| crystal | symmetry | case | theory | remark | result |
|---|---|---|---|---|---|
| tetragonal ordered TiIn0.8Ga0.2 | P4/mmm | - | hybrid DFT (HSE06) | - | DOS near EF (about ±0.2 eV) 0.464 states/eV per atom |
| orthorhombic Ge2Pt2Y | Cmme | Pb_Ge (4-fold site), substituted fraction x = 1/12 | DFT-PBEsol | - | DOS near EF (about ±0.4 eV) 0.501 states/eV per atom |
| monoclinic InLa8Mg2 | C2/m | (001) surface plane, 15.2-Å-thick slab | SOGGA | - | work function φ 3.0 eV |
| orthorhombic CsCuSe | Cmcm | (100) surface plane, 5.4-Å-thick slab | mBEEF | doubtful: it includes the strain energy of another functional's geometry | specific surface energy 0.2 J/m² |
| tetragonal In2Ni8P | P4/mmm | Se_P, substituted fraction x = 1/4 | DFT (r2SCAN) | - | energy of substitution 1.7 eV |
| Fe4PtPd3 | Cmmm | neutral Pd-on-Fe antisite, 32-atom cell | DFT (r2SCAN) | - | average outward displacement of the defect's nearest neighbors 0.022 Å; max. displacement of host atoms 0.048 Å |
| PbN2S2 | P212121 | neutral N vacancy (1-fold site), 40-atom cell | r2SCAN+rVV10 | - | average outward displacement of the defect's nearest neighbors -0.634 Å; max. displacement of host atoms 0.650 Å |
| rock-salt MgSe | Fm-3m | Hf substituting for Mg, 1 in 16 | DFT (r2SCAN) | - | energy of substitution 2.5 eV |
| tetragonal RuTiZn | I4mm | neutral Zn_Ru, 27-atom cell, μi = μi(pure element) | MACE-MPA-0 (machine-learned potential) | - | E_form 1.0 eV |
| monoclinic MnPdPt4 | C2/m | - | BLYP | not the ground state | DOS near EF (about ±0.4 eV) 1.170 states/eV per atom; spin polarization around the Fermi energy 19.70 %; highest spin magnetic moment among all atomic sites 3.687 Bohr magnetons |
| Ta3W3B4 | Cm | N substituting for B (site 1 of 3), 1 in 12 | vdW-DF3-opt2 | - | DOS near EF (about ±0.4 eV) 0.348 states/eV per atom |
| orthorhombic Al2Ni | Immm | (100) surface plane, 7.8-Å-thick slab | vdW-DF-cx | - | work function φ 4.4 eV |
| tetragonal Al4ScTa2 | I4/mmm | Hf_Ta, substituted fraction x = 1/8 | vdW-DF | doubtful: it includes the strain energy of another functional's geometry | energy of substitution 0.1 eV |
| orthorhombic ordered Ba0.5Ca0.5O | Pnma | (010) surface plane, 9.2-Å-thick slab | hybrid DFT (HSE06) | - | theoretical minimum direct energy gap 2.054 eV |
| rhombohedral GaRuSr2 | R3m | - | r2SCAN+D3(BJ)-ATM | - | theoretical energy band gap 0.0 eV |
| hexagonal AlNiYb | P-62m | (10-10) surface plane, 11.4-Å-thick slab | DFT-PBEsol | - | specific surface energy 1.5 J/m² |
| ZnAl2Se4 | I-42m | (101) surface, 14.6 Å film | DFT-PBEsol | - | specific surface energy 0.6 J/m² |
| rhombohedral AlCr3Mn2S8 | R-3m | neutral Al_Mn, 28-site supercell | vdW-DF-cx | - | theoretical widest band gap in the vicinity of the Fermi level 0.409 eV; theoretical E_LUMO − E_HOMO 0.000 eV |
| TaRuCoAl | F-43m | Fe substituting for Co, 1 in 8 | DFT-PBEsol | - | energy of substitution -0.2 eV |
| Fe3Al2Si | P-3m1 | Zn substituting for Si, 1 in 9 | BEEF-vdW | doubtful: it includes the strain energy of another functional's geometry | energy of substitution 2.0 eV |
| Ag2Te2Se | C2/m | - | HISS | - | theoretical energy band gap 0.0 eV |
| A15 V3Ir | Pm-3n | - | DFT (LDA) | - | DOS near EF (about ±0.4 eV) 0.865 states/eV per atom |
| hexagonal AlBaGaO4 | P63 | - | hybrid DFT (HSE06) | doubtful: the cell and its end members may not have kept one structure | excess enthalpy over a mechanical mixture of P6322 BaAl2O4 and P6322 BaGa2O4 1.675 meV per atom |
| tetragonal As2BaGe | I-42d | (110) surface plane, 15.8-Å-thick slab | hybrid DFT (HSE06) | - | specific surface energy 0.4 J/m² |